First-principles data

formula; space group; functional; remark; E_form [eV/atom]
AgAlGa4S8; P-42m; r2SCAN+SOC; -; -0.85
Cd2Sn2BiAs3; C2; HSE06 hybrid DFT; -; -0.13
Bi2K2Pb; Ibam; rev-vdW-DF2; -; -0.18
Ti2AlO; P63/mmc; r2SCAN meta-GGA; -; -1.61
Se2SnTe2Ti; P3m1; r2SCAN+D3(BJ); -; -0.63
KTlCu4Nb2S8; Pm; HSE06 hybrid DFT; -; -0.86
Ca2LaNbO6; C2/m; r2SCAN meta-GGA; -; -3.26
BrCLaN2; P2_1/m; DFT (PBEsol); -; -1.22
AuNiSrZn2; Cmcm; BEEF-vdW; -; -0.37
Mo2NbSb; P4_2/mmc; PET-MAD-S 1.6 (machine-learned potential); -; -0.12
WRuNi2; I-4m2; RPA@r2SCAN; -; -0.01
BeRbSb; P-6m2; DFT-LDA; -; -0.24
HgMg3Se8Zn4; P3m1; PET-MAD-S 1.6 (machine-learned potential); -; -0.99
AlGaIn2Te4; C2; DFT (PBEsol); -; -0.23
Au2CuHf; P4/mmm; PET-OMat-S (machine-learned potential); -; -0.33
MgIrPtZn; F-43m; DFT (PBEsol); -; -0.42
Ba3OSi; Imma; WC; -; -1.44
Cd4HgSe2Te3; Imm2; r2SCAN+rVV10; -; -0.51
AuPt; P4/nmm; r2SCAN+SOC; -; 0.02
Nb2S8WZr; P3m1; rVV10; -; -1.14
Cu4PtSr; P-6m2; r2SCAN meta-GGA; -; -0.26
Br5CaClCr; P1; rVV10; -; -1.44
BiCaHMg; P4/nmm; DFT-LDA; doubtful: it includes the strain energy of another functional's geometry; -0.62
Cd2Ga2O5; R3m; DFT (PBEsol); -; -1.43